Ag2CdCe in Fm-3m, at the lattice parameters of CeAg2In by GGA-PBEsol -> DOS within ~0.2 eV of EF 2.405 states/eV per atom, average vF 1.531 10⁵ m/s, DOS spin polarization near EF 54.67 %, highest spin moment of any atom 0.621 Bohr magnetons